the reaction HI* → H* + I* on Ru(0001) precovered with 0.6 cymene per nm² (1.59 nm² cell, cymene: p-cymene) was studied in harmonic transition-state theory on rev-vdW-DF2 (remark: this method missed its lab check on clean surfaces' barriers; the path may rise further; any barrier to entering the layer is left out; only an estimate, as no saddle converged), where its log10(reaction probability per collision from the gas) at 300 °C, site blocking by the layer ignored equals 0.0.
the reaction Mo(C6H6)2* → Mo(cyclo[CCHCHCHCHCH])(C6H6)* + H* on Mo(321) precovered with 6.6 CO per nm² (periodic surface cell of 1.67 square nanometres) was studied in harmonic transition-state theory on RPBE//rev-vdW-DF2 (remark: may be too fast, as any rise to the separated fragments isn't counted), where its log10(reaction probability per collision from the gas) at 300 °C, site blocking by the layer ignored equals -12.2.